Calculated properties

Calculations on the band of the O-H stretch of weakly hydrogen-bonded OH bonded to Si (one mode per cell) at the reacting site after the step O-SiMe3* + SiH2Cl2 → O-SiH2Cl* + SiMe3Cl (earlier: SiMe3(NMe2) binds at O-H and loses NMe2 as HNMe2) on hydroxylated (101) face of α-cristobalite SiO₂ with 4.9 OH nm⁻² present as single silanols (1.6 nm² cell) with rev-vdW-DF2 (remark: not checked against measurements; the product may have lower forms) yield an infrared intensity (per cell, field normal to the surface) of 83 km/mol.